ZnV$_3$O(PO$_4$)$_3$ (#4), neutral missing vanadium atom, in the vanadium-rich limit by r²SCAN+U => formation energy 3.51 eV
Ca$_2$CuAg (#38), neutral missing Cu atom, in the copper-rich limit by r2SCAN => formation energy 0.31 eV
PbGe$_3$Se$_4$ (#6), neutral missing Se atom, in the selenium-rich limit by r²SCAN+rVV10 => formation energy 2.14 eV
BaMnB2O5 (P21/c), neutral O vacancy, O-rich by r2SCAN => formation energy 5.78 eV
Ag2ZnSiTe4 (I-4), neutral Ag vacancy, Ag-rich by r²SCAN+rVV10 => formation energy 0.30 eV
KCdAs (#129), neutral missing Cd atom, in the cadmium-rich limit by r²SCAN+rVV10 => formation energy 1.64 eV
Mn$_5$O$_8$ (#12), neutral missing Mn atom, in the manganese-rich limit by r²SCAN+U => formation energy 5.46 eV
tetragonal GeO$_2$, neutral missing Ge atom, in the germanium-rich limit by r2SCAN => formation energy 11.65 eV
Y$_3$Fe$_2$Ga$_3$O$_{12}$ (#230), neutral missing O atom, in the oxygen-rich limit by r2SCAN => formation energy 4.74 eV
smithsonite (ZnCO$_3$), neutral missing O atom, in the oxygen-rich limit by r2SCAN => formation energy 4.78 eV
ordered Sr$_{0.75}$Ca$_{0.25}$HfO$_3$ (#6), neutral missing Hf atom, in the hafnium-rich limit by r2SCAN => formation energy 16.43 eV
Tl4Nb4O13 (Pmma), neutral O vacancy, O-rich by r2SCAN => formation energy 1.45 eV
ScZr$_5$N$_4$ (#12), neutral missing N atom, in the nitrogen-rich limit by r2SCAN => formation energy 4.16 eV
ilmenite-type CuVO$_3$ (#148), neutral missing O atom, in the oxygen-rich limit by r²SCAN+rVV10 => formation energy 4.10 eV
LiWRu$_2$ (#225), neutral missing Ru atom, in the ruthenium-rich limit by r2SCAN => formation energy 2.48 eV
LaNiO3 (Pnma), neutral O vacancy, O-rich by r2SCAN => formation energy 2.37 eV
YHf$_5$N$_6$ (#12), neutral missing N atom, in the nitrogen-rich limit by r2SCAN => formation energy 3.64 eV
Mg$_2$InN (#194), neutral missing In atom, in the indium-rich limit by r2SCAN => formation energy 0.44 eV
ZrTi5C6 (C2/m), neutral C vacancy, C-rich by r2SCAN => formation energy 0.64 eV
Mo3S3I (R-3), neutral Mo vacancy, Mo-rich by r²SCAN+rVV10 => formation energy 2.35 eV
ordered Sn$_{0.5}$Ge$_{0.5}$O$_2$ (#113), neutral missing O atom, in the oxygen-rich limit by HSE06 => formation energy 4.19 eV
Ta$_3$N$_5$ (#63), neutral missing Ta atom, in the tantalum-rich limit by r2SCAN => formation energy 8.74 eV
Ni$_3$Ga$_2$TiO$_8$ (#166), neutral missing O atom, in the oxygen-rich limit by r2SCAN => formation energy 4.22 eV
TiMoIr6 (Fm-3m), neutral Ti vacancy, Ti-rich by r2SCAN => formation energy 4.92 eV